| Crystal | Symmetry | Case | Method | Remark | Result | experiment |
|---|---|---|---|---|---|---|
| CuBaSbSe3 (010) | #11 | 6.2 Å thick film | HSE06 | - | calculated smallest direct gap 1.423 eV | - |
| Mg6PtGa2 | P-62m | (10-10) surface, 20.1 Å film | PBEsol | - | density of states within about 0.2 eV of the Fermi level 0.412 states/eV per atom | - |
| RbAgHgSe2 | C2/m | (010) surface, 4.4 Å film | PBEsol | - | electron affinity 2.92 eV | - |
| AuRh3Y4 | #123 | neutral yttrium monovacancy (V_Y) (14-fold site), 32 atoms/cell | r2SCAN+SOC | - | density of states within about 0.4 eV of the Fermi level 0.529 states/eV per atom | - |
| In3Ti5 | #65 | neutral indium self-interstitial (In_i), 32 atoms/cell | LDA | - | density of states within about 0.4 eV of the Fermi level 1.169 states/eV per atom | - |
| IrRu2O6 (10-10) | #164 | 11.9 Å thick film | LDA | - | density of states within about 0.2 eV of the Fermi level 0.468 states/eV per atom | - |
| Cu5Pd | #65 | substitutional platinum impurity at the copper site (Pt_Cu) (site 1 of 3), 1-in-30 replacement | HSE06 | - | density of states within about 0.4 eV of the Fermi level 0.230 states/eV per atom | - |
| NiFe2Mn | #139 | - | HISS | - | net moment 2.53 μB/atom | - |
| PtTi3Si4 | #6 | - | r2SCAN | - | lattice constant a 4.918 Å; lattice constant b 3.712 Å; lattice constant c 6.458 Å | - |
| Ga2Y2Se | #166 | - | PBEsol | - | density of states within about 0.4 eV of the Fermi level 0.243 states/eV per atom | - |
| Pt2HfMgSr (100) | #119 | 4.3 Å thick film | TM | - | work function 3.09 eV | - |
| Mg7In2Ga2 | C2/m | Tl substituting for In, 1 in 6 | MS0 | - | density of states within about 0.4 eV of the Fermi level 0.342 states/eV per atom | - |
| WZr2Ge2 (100) | #127 | 13.6 Å thick film | PBEsol | - | surface energy 2.44 J/m2 | - |
| AuAgCs2Cl6 (100) | #139 | 3.6 Å thick film | r2SCAN | - | ionization energy 6.51 eV | - |
| beta-BeO | - | - | HSE06 | - | lattice constant a 4.601 Å; lattice constant c 2.679 Å | a = 4.75, c = 2.74 Å (β, high-temperature phase, prepared at 2100 C, X-ray diffraction) |
| Ta4Ti3SiC4 | #156 | substitutional niobium impurity at the tantalum site (Nb_Ta) (site 1 of 4), 1-in-16 replacement | r2SCAN | - | density of states within about 0.4 eV of the Fermi level 0.459 states/eV per atom | - |
| Ga5PAs4 | #119 | - | PBEsol | - | hole mass (harmonic mean over directions) 0.098 m_e; shear modulus (Hill average) 45.04 GPa; Young's modulus (Hill average) 111.9 GPa; elastic constant C11 140.3 GPa; elastic constant C12 25.09 GPa | - |
| SrTeO4 | #60 | - | HSE06 | - | energy of formation -1.82 eV/atom | - |
| chalcopyrite AlAgSe2 | - | substitutional zirconium impurity at the aluminum site (Zr_Al), 1-in-10 replacement | r2SCAN+rVV10 | - | substitution energy 0.27 eV | - |
| CuCeLaO4 | #63 | - | MACE-MPA-0 (machine-learned potential) | - | bulk modulus 135 GPa | - |
| KRbSe5 | #8 | - | PBEsol | - | transverse speed of sound in a polycrystal 1.587 km/s; elastic Debye temperature 171.6 K | - |
| AlIn2AsSb2 (100) | #119 | 4.4 Å thick film | PBEsol | - | electron affinity 3.94 eV | - |
| Ga6P4AsSb | #6 | neutral antimony-on-gallium antisite (Sb_Ga) (site 1 of 6), 24-atom cell, μi = μi(pure element) | vdW-DF-C09 | doubtful: it includes the strain energy of another functional's geometry | defect formation energy 2.66 eV | - |
| MnAu4Ag | P4/mmm | (101) surface, 9.4 Å film | PBEsol | not the ground state; doubtful | density of states within about 0.2 eV of the Fermi level 0.384 states/eV per atom; spin polarisation near the Fermi level -21.85 % | - |